r2SCAN+D3(BJ) run on tetragonal VTaSc2O8 [No. 82], -3% biaxial strain in the (001) plane finished: cell volume per atom = 10.2 Å3/atom